Simulation summary

formula  symmetry  functional  remark  direct absorption edge (α = 1 μm⁻¹) [eV]  theoretical E_onset − Eg [eV]  direct absorption edge (α = 10 μm⁻¹) [eV]  α_dir(589 nm) [per μm]  maximum theoretical PV efficiency for a 0.5-micrometer-thick absorber (direct absorption only) [%]
GaMgNO  Pca21, No. 29  r2SCAN shifted to the HSE06 gap  -  3.51  0.07  4.43  0.00  1.2
BaH6Mg2  P4/mmm, No. 123  r2SCAN shifted to the HSE06 gap  -  3.98  0.51  5.59  0.00  0.0
C15H15CuNO5  P21  r2SCAN+rVV10 shifted to the HSE06 gap  -  4.29  0.90  4.33  0.00  0.1
B3S10Tl3  P-1, No. 2  r2SCAN shifted to the HSE06 gap  -  2.97  0.26  3.33  0.00  4.8
F6NaRhZn  P-31c, No. 163  r2SCAN shifted to the HSE06 gap  -  4.75  0.05  6.92  0.00  0.0
CaCl5NaRb2  Cmcm, No. 63  r2SCAN+rVV10 shifted to the HSE06 gap  -  6.40  0.25  7.15  0.00  0.0
selenate jarosite Fe3H6KO14Se2  -  r2SCAN+U shifted to the HSE06 gap  -  3.53  0.26  4.34  0.00  1.0
C2F2O6Pb2Ra  R-3m, No. 166  r2SCAN+rVV10 shifted to the HSE06 gap  -  5.42  0.02  5.42  0.00  0.0
H2KNO3Se  P21/c, No. 14  r2SCAN+rVV10 shifted to the HSE06 gap  -  6.33  0.41  6.99  0.00  0.0
H2O  C2221, No. 20  r2SCAN+rVV10 shifted to the HSE06 gap  -  7.69  0.79  8.14  0.00  0.0
C12H5Cl5  P-1, No. 2  r2SCAN+rVV10 shifted to the HSE06 gap  -  4.47  0.11  4.47  0.00  0.0
Br6CdCl2Sr3  C2/m, No. 12  r2SCAN+rVV10 shifted to the HSE06 gap  -  4.62  0.20  5.27  0.00  0.0
CrF3·2H2O  P21/c, No. 14  r2SCAN+U+rVV10 shifted to the HSE06 gap  -  6.15  0.67  6.98  0.00  0.0
Br5TlU  C2/c, No. 15  r2SCAN+U shifted to the HSE06 gap  -  3.48  0.35  3.85  0.00  1.2
ErNa3O8V2  P21/c, No. 14  r2SCAN shifted to the HSE06 gap  4f levels left out  5.35  0.08  5.45  0.00  0.0
Cs2RbV3F12  P-1  r2SCAN+U shifted to the HSE06 gap  -  3.34  0.01  6.92  0.00  1.5